DFT results

1. Rh in Fm-3m, free-standing 1.71 nm thick (100) film, 9 atomic layers, 300 K, current along [011]: PBEsol + non-self-consistent spin-orbit coupling on rescaled r2SCAN geometries (remark: not checked against measurements) ballistic Landauer conductance per unit width at μ − EF = -0.2 eV 37.2 G₀/nm, ballistic Landauer conductance per unit width at μ − EF = -0.1 eV 35.6 G₀/nm, ballistic Landauer conductance per unit width at μ − EF = +0.1 eV 38.7 G₀/nm, ballistic Landauer conductance per unit width at μ − EF = +0.2 eV 38.6 G₀/nm
2. C in Fd-3m, F substitutional (F_C), spin-polarized, total moment 1 μB at charge state +2 and 0 μB at charge state +1: r2SCAN meta-GGA (remark: may be a broken-symmetry spin state; one charge would lose its carrier to a band; such values missed their lab check) lattice relaxation energy in charge state +2, starting from the relaxed structure of charge state +1 0.12 eV, mean number of phonons emitted (Huang–Rhys factor) on relaxing in charge state +2 from the charge +1 geometry 2.2, 1D effective phonon energy ħΩ, charge +2, +2/+1 CCD 53 meV, lattice relaxation energy in charge state +1, starting from the relaxed structure of charge state +2 0.12 eV, mean number of phonons emitted (Huang–Rhys factor) on relaxing in charge state +1 from the charge +2 geometry 1.7, 1D effective phonon energy ħΩ, charge +1, +2/+1 CCD 70 meV
3. electron-induced loss of a singly charged chlorine cation from gas-phase BCl(OH2) leaving neutral B(OH2) and 2 free electrons: B2GP-PLYP-D3(BJ)//ωB97X-D3(BJ) (remark: not checked against measurements) thermochemical reaction threshold ΔE(0 K) 17.96 eV
4. breakup of the free negative ion C2H⁻ into CH⁻ and C fragments, parent molecule: ethynyl radical: ωB97M-V//ωB97X-D3(BJ) (remark: not checked against measurements) ΔE of dissociation at 0 K 9.36 eV
5. wurtzite ZnO alloyed with Cd at 25% of the cation sites, (0001) film, equibiaxial strain -2%, one SQS realization, cell contents Zn36Cd12O48: r2SCAN meta-GGA (remark: not checked against measurements) thickness-mode electromechanical coupling coefficient kt² 5.9 %
6. gas-phase reaction Ba(Me-amd)2 → Ba(Me-amd) + Me-amd, Me-amd: N,N'-dimethylacetamidinato: a collision-limit estimate on ωB97M-V//PBE0-D3(BJ) (remark: not checked against measurements) maximum possible log10 k∞ at 200 °C, k∞ in s⁻¹ -22.8, maximum possible log10 k∞ at 300 °C, k∞ in s⁻¹ -15.4, maximum possible log10 k∞ at 400 °C, k∞ in s⁻¹ -10.2
7. In-Ga-Zn oxide (amorphous, 1:3:6 metal atomic ratio), O atom (bonded to 1 Ga and 3 Zn at 1.88 to 2.25 Å), melt-quench model no. 2, without defects: LAK on r2SCAN geometries (remark: such values missed their lab check; a learned potential made the glass; the sign means little, as η is near 1) oxygen-17 quadrupolar coupling C_Q 2.75 MHz
8. dissociation of adsorbed cyclo[CH(CH2CH3)CH2CH2CH2CH2] into cyclo[C(CH2CH3)CH2CH2CH2CH2]* and H* on Co(0001): RPBE//rev-vdW-DF2 (remark: the reactant is unbound in this method, so this means little) activation energy from the adsorbed reactant 1.65 eV
9. amorphous InGaZnO4 network, reaction Ga-O + H2 → Ga-H + H-O of one molecule with one Ga-O bond, local geometry of one site picked for a low-energy final state: 1.84 Å bond from the attacked Ga (4 O ligands) to the leaving O (bound to 2 Ga and 1 Zn, angles to the bond 89° and 96°): PBE0-D3(BJ) on r2SCAN+rVV10 geometries (remark: not checked against measurements; a learned potential made the glass; the search is unsure in glasses with a metal) reactant complex energy with respect to the isolated molecule and the empty glass 0.86 eV
10. unsupported (110) nanosheet comprising 8 cationic layers of c-ZrO2 (Fm-3m), 2 H2O(ads) per side per cell, cell area 36 Å²: LDA on r2SCAN+rVV10 geometries (remark: not checked against measurements; the film left that phase as it relaxed, and what it became depends on the search) surface excess energy per unit area relative to the parent crystal and gaseous H2O at 0 K, averaged over both sides -0.253 J/m2, ΔE vs. bulk m-phase (P21/c) and free H2O at 0 K 22.9 meV per cation
11. Al(acac)(CH3) adsorbed on Al/Sc-terminated Al3Sc(111), acac: acetylacetonate: rev-vdW-DF2 (remark: this method missed its lab check; some starts fell apart, so it may be short-lived) E_f (vs. Al(s), CH4(g), H2O(g), H2(g)) 2.84 eV
12. a free-standing (110) film of 12 cation layers cut from monoclinic (P21/c) HfO2, bare: r2SCAN+rVV10 (remark: the same calculation in HSE06 missed its lab check; the k-mesh can miss a band edge) IP (bulk VBM, average of both sides) 6.22 eV
13. isolated neutral Mg–Tc atom pair, zero of energy at infinitely separated atoms, lowest electronic state obtained: scalar-relativistic ωB97M-V (remark: not checked against measurements) interaction energy ΔE_int at 0.5 Å 1016.7 eV, interaction energy ΔE_int at 0.6 Å 565.1 eV, interaction energy ΔE_int at 0.7 Å 341.0 eV, interaction energy ΔE_int at 0.8 Å 218.2 eV, interaction energy ΔE_int at 0.9 Å 143.6 eV, interaction energy ΔE_int at 1 Å 94.66 eV
14. α-Al2O3 in R-3c, F-vacancy pair (F_O–V_Al), charge -1, spin 1/2, about C1 symmetry, nucleus: O with 3 Al at 1.87 to 1.94 Å, with the most spin: DD-PBE0 on HSE06 geometries ¹⁷O A_iso -59.3 MHz, anisotropic ¹⁷O hyperfine coupling constant b (A∥ = a + 2b) -128 MHz, ¹⁷O nuclear quadrupole coupling e²Qq/h -14.0 MHz, spin-up minus spin-down electron count in the atom's Voronoi cell 0.832 electrons
15. bare W(110) surface, bis(tert-butylimido)bis(dimethylamido)molybdenum adsorbed on a full inhibitor layer of acetic acid (bound by AcOH → C2H3O2* + ½ H2; 7.4 per nm²), 1.48 nm² supercell: r2SCAN+rVV10 (remark: not checked against measurements) non-dissociative adsorption energy (negative if bound) -0.69 eV
16. In-Ga-Zn oxide (amorphous, 2:1:1 metal atomic ratio), O atom (bonded to 2 In and 1 Ga; 3.91 Å from the defect) at an O vacancy (charge 0; the missing O was bonded to 3 In; nearest metals In at 1.7 Å, In at 1.9 Å, In at 2.3 Å, In at 3.1 Å and Ga at 3.3 Å): r2SCAN meta-GGA (remark: not checked against measurements; a learned potential made the glass; with the core hole its sign may differ) initial-state ΔBE(O 1s) vs. the O mean in the defect-free film -0.45 eV, O 1s BE shift (initial state only, same atom, defective minus pristine) 0.07 eV